Relaxed structures from a DFT study of MeOH adsorbed on InP(100)-(2×2), ending in P dimers with one H each

They can include metastable forms and reference structures, such as a clean host or a free molecule. Learned potentials proposed many of the starting structures, and made any amorphous part.

A slab (CH12In32OP40), relaxed in r2SCAN+rVV10 with the first 36 atoms held:
86
Lattice="11.7716 0 0 0 11.7716 0 0 0 31" pbc="T T F"
H 9.888 3.954 5
H 4.827 4.875 5
H 4.002 9.84 5
H 10.713 10.761 5
P 0.841 0.858 5.992
P 7.988 2.084 5.992
P 6.727 6.744 5.992
P 2.102 7.97 5.992
P 9.548 3.659 6.342
P 5.167 5.169 6.342
P 3.662 9.545 6.342
P 11.052 11.055 6.342
In 8.865 0.208 7.516
In 11.735 2.735 7.516
In 6.096 2.969 7.502
In 8.619 5.86 7.502
In 2.979 6.093 7.516
In 5.849 8.621 7.516
In 0.21 8.854 7.502
In 2.733 11.746 7.502
P 4.414 1.472 8.81
P 10.3 7.357 8.81
P 1.472 4.414 8.851
P 7.357 10.3 8.851
P 7.357 4.414 9.139
P 1.472 10.3 9.139
P 10.3 1.472 9.177
P 4.414 7.357 9.177
In 0 0 10.48
In 5.886 0 10.48
In 2.943 2.943 10.48
In 8.829 2.943 10.48
In 0 5.886 10.48
In 5.886 5.886 10.48
In 2.943 8.829 10.48
In 8.829 8.829 10.48
P 4.468 4.344 11.943
P 10.251 4.482 11.944
P 4.36 10.37 11.948
P 1.539 1.417 11.96
P 7.289 1.522 11.955
P 7.429 7.304 11.954
P 1.4 7.413 11.959
P 10.353 10.234 11.951
In 2.94 5.869 13.246
In 5.89 8.843 13.247
In 11.77 2.954 13.256
In 8.832 11.766 13.258
In 2.967 0.005 13.592
In 5.865 2.939 13.581
In 8.857 5.889 13.581
In 11.743 8.823 13.593
P 10.262 1.514 14.646
P 4.427 7.343 14.623
P 1.478 4.409 14.654
P 7.365 10.294 14.652
P 7.358 4.42 15.109
P 1.466 10.302 15.137
P 4.42 1.473 15.176
P 10.3 7.35 15.184
In 11.689 0.265 16.322
In 3.007 8.565 16.328
In 8.859 2.75 16.419
In 2.696 3.007 16.373
In 0.261 5.811 16.369
In 5.833 6.107 16.357
In 8.57 8.885 16.374
In 6.13 11.691 16.358
P 11.068 3.653 17.544
P 3.67 5.168 17.532
P 5.15 9.539 17.517
P 9.555 11.045 17.529
P 7.986 0.82 17.879
P 0.845 2.077 17.885
P 2.111 6.733 17.887
P 6.707 7.979 17.889
O 7.443 4.035 18.536
H 10.779 3.991 18.886
H 4.013 4.853 18.869
H 4.808 9.863 18.852
H 9.9 10.733 18.866
H 7.248 3.188 18.959
H 8.497 5.719 18.987
C 8.001 4.91 19.522
H 8.734 4.392 20.145
H 7.218 5.341 20.151

A slab (CH12In32OP40), relaxed in r2SCAN+rVV10 with the first 36 atoms held:
86
Lattice="11.7716 0 0 0 11.7716 0 0 0 31" pbc="T T F"
H 9.888 3.954 5
H 4.827 4.875 5
H 4.002 9.84 5
H 10.713 10.761 5
P 0.841 0.858 5.992
P 7.988 2.084 5.992
P 6.727 6.744 5.992
P 2.102 7.97 5.992
P 9.548 3.659 6.342
P 5.167 5.169 6.342
P 3.662 9.545 6.342
P 11.052 11.055 6.342
In 8.865 0.208 7.516
In 11.735 2.735 7.516
In 6.096 2.969 7.502
In 8.619 5.86 7.502
In 2.979 6.093 7.516
In 5.849 8.621 7.516
In 0.21 8.854 7.502
In 2.733 11.746 7.502
P 4.414 1.472 8.81
P 10.3 7.357 8.81
P 1.472 4.414 8.851
P 7.357 10.3 8.851
P 7.357 4.414 9.139
P 1.472 10.3 9.139
P 10.3 1.472 9.177
P 4.414 7.357 9.177
In 0 0 10.48
In 5.886 0 10.48
In 2.943 2.943 10.48
In 8.829 2.943 10.48
In 0 5.886 10.48
In 5.886 5.886 10.48
In 2.943 8.829 10.48
In 8.829 8.829 10.48
P 4.466 4.345 11.942
P 10.25 4.484 11.944
P 10.354 10.232 11.95
P 4.36 10.369 11.95
P 1.541 1.416 11.96
P 7.288 1.522 11.955
P 7.427 7.306 11.953
P 1.402 7.412 11.96
In 2.943 5.871 13.25
In 0.002 2.957 13.252
In 5.887 8.84 13.251
In 8.829 11.761 13.253
In 2.966 0.004 13.594
In 5.861 2.939 13.58
In 8.856 5.893 13.58
In 11.744 8.823 13.594
P 10.273 1.502 14.636
P 4.437 7.333 14.632
P 1.475 4.412 14.655
P 7.362 10.295 14.653
P 7.357 4.419 15.102
P 1.468 10.3 15.141
P 4.415 1.475 15.178
P 10.298 7.354 15.184
In 11.691 0.263 16.327
In 3.014 8.562 16.329
In 8.867 2.744 16.387
In 2.69 3.01 16.375
In 0.256 5.816 16.37
In 5.842 6.097 16.378
In 8.57 8.89 16.376
In 6.129 11.694 16.358
P 11.057 3.657 17.537
P 3.667 5.167 17.537
P 5.156 9.538 17.521
P 9.548 11.055 17.531
P 7.983 0.839 17.872
P 0.836 2.084 17.887
P 2.108 6.734 17.888
P 6.715 7.98 17.895
O 7.348 4.119 18.527
H 7.099 3.241 18.844
H 10.747 3.99 18.876
H 3.998 4.846 18.875
H 4.811 9.863 18.855
H 9.89 10.746 18.869
H 8.394 5.722 19.221
C 7.906 4.839 19.631
H 8.644 4.236 20.164
H 7.127 5.165 20.324

A slab (CH12In32OP40), relaxed in r2SCAN+rVV10 with the first 36 atoms held:
86
Lattice="11.7716 0 0 0 11.7716 0 0 0 31" pbc="T T F"
H 9.888 3.954 5
H 4.827 4.875 5
H 4.002 9.84 5
H 10.713 10.761 5
P 0.841 0.858 5.992
P 7.988 2.084 5.992
P 6.727 6.744 5.992
P 2.102 7.97 5.992
P 9.548 3.659 6.342
P 5.167 5.169 6.342
P 3.662 9.545 6.342
P 11.052 11.055 6.342
In 8.865 0.208 7.516
In 11.735 2.735 7.516
In 6.096 2.969 7.502
In 8.619 5.86 7.502
In 2.979 6.093 7.516
In 5.849 8.621 7.516
In 0.21 8.854 7.502
In 2.733 11.746 7.502
P 4.414 1.472 8.81
P 10.3 7.357 8.81
P 1.472 4.414 8.851
P 7.357 10.3 8.851
P 7.357 4.414 9.139
P 1.472 10.3 9.139
P 10.3 1.472 9.177
P 4.414 7.357 9.177
In 0 0 10.48
In 5.886 0 10.48
In 2.943 2.943 10.48
In 8.829 2.943 10.48
In 0 5.886 10.48
In 5.886 5.886 10.48
In 2.943 8.829 10.48
In 8.829 8.829 10.48
P 4.465 4.345 11.942
P 10.25 4.483 11.943
P 10.355 10.231 11.95
P 1.541 1.416 11.96
P 7.288 1.522 11.955
P 7.427 7.307 11.953
P 1.402 7.412 11.961
P 4.36 10.369 11.95
In 0.002 2.957 13.251
In 2.943 5.872 13.252
In 5.885 8.839 13.252
In 8.829 11.76 13.253
In 2.967 0.004 13.595
In 5.859 2.937 13.579
In 8.855 5.893 13.577
In 11.746 8.824 13.595
P 10.276 1.499 14.634
P 4.441 7.329 14.635
P 1.474 4.412 14.655
P 7.362 10.294 14.653
P 7.356 4.418 15.097
P 1.47 10.3 15.142
P 4.416 1.474 15.181
P 10.298 7.352 15.183
In 11.691 0.263 16.33
In 3.018 8.562 16.328
In 8.865 2.741 16.378
In 2.687 3.008 16.376
In 0.256 5.816 16.371
In 5.846 6.09 16.384
In 8.571 8.888 16.374
In 6.133 11.692 16.362
P 11.05 3.661 17.536
P 3.664 5.168 17.537
P 5.161 9.535 17.525
P 9.548 11.054 17.53
P 7.989 0.843 17.874
P 0.831 2.088 17.888
P 2.108 6.736 17.888
P 6.72 7.976 17.896
O 7.221 4.137 18.479
H 6.884 3.276 18.755
H 10.738 3.994 18.876
H 3.999 4.851 18.876
H 4.816 9.856 18.86
H 9.892 10.744 18.868
H 8.316 5.655 19.275
C 7.795 4.766 19.629
H 8.505 4.101 20.128
H 7.023 5.079 20.335

A slab (CH12In32OP40), relaxed in r2SCAN+rVV10 with the first 36 atoms held:
86
Lattice="11.7716 0 0 0 11.7716 0 0 0 31" pbc="T T F"
H 9.888 3.954 5
H 4.827 4.875 5
H 4.002 9.84 5
H 10.713 10.761 5
P 0.841 0.858 5.992
P 7.988 2.084 5.992
P 6.727 6.744 5.992
P 2.102 7.97 5.992
P 9.548 3.659 6.342
P 5.167 5.169 6.342
P 3.662 9.545 6.342
P 11.052 11.055 6.342
In 8.865 0.208 7.516
In 11.735 2.735 7.516
In 6.096 2.969 7.502
In 8.619 5.86 7.502
In 2.979 6.093 7.516
In 5.849 8.621 7.516
In 0.21 8.854 7.502
In 2.733 11.746 7.502
P 4.414 1.472 8.81
P 10.3 7.357 8.81
P 1.472 4.414 8.851
P 7.357 10.3 8.851
P 7.357 4.414 9.139
P 1.472 10.3 9.139
P 10.3 1.472 9.177
P 4.414 7.357 9.177
In 0 0 10.48
In 5.886 0 10.48
In 2.943 2.943 10.48
In 8.829 2.943 10.48
In 0 5.886 10.48
In 5.886 5.886 10.48
In 2.943 8.829 10.48
In 8.829 8.829 10.48
P 4.463 4.348 11.943
P 10.245 4.488 11.945
P 10.357 10.227 11.945
P 1.544 1.416 11.955
P 7.285 1.526 11.956
P 7.424 7.31 11.952
P 1.405 7.411 11.963
P 4.36 10.367 11.953
In 0.013 2.968 13.24
In 8.82 11.748 13.239
In 2.947 5.876 13.261
In 5.88 8.832 13.26
In 2.965 0.006 13.594
In 5.855 2.943 13.582
In 8.849 5.902 13.581
In 11.747 8.824 13.595
P 10.311 1.463 14.6
P 1.468 4.422 14.66
P 4.459 7.31 14.653
P 7.353 10.299 14.654
P 7.356 4.421 15.105
P 1.475 10.296 15.143
P 4.404 1.485 15.181
P 10.291 7.365 15.184
In 11.704 0.259 16.341
In 8.904 2.719 16.291
In 3.024 8.557 16.325
In 2.684 3.025 16.385
In 0.245 5.828 16.374
In 5.85 6.073 16.438
In 8.568 8.905 16.38
In 6.119 11.703 16.356
P 11.037 3.661 17.518
P 5.159 9.542 17.528
P 9.536 11.087 17.534
P 3.646 5.181 17.56
P 7.975 0.885 17.843
P 0.824 2.099 17.891
P 2.09 6.751 17.891
P 6.726 7.993 17.91
H 6.986 3.241 18.555
O 6.832 4.196 18.564
H 10.668 3.97 18.85
H 3.956 4.856 18.901
H 4.808 9.871 18.859
H 9.865 10.788 18.878
C 6.877 4.629 19.927
H 6.691 5.702 19.92
H 7.858 4.439 20.371
H 6.107 4.135 20.527
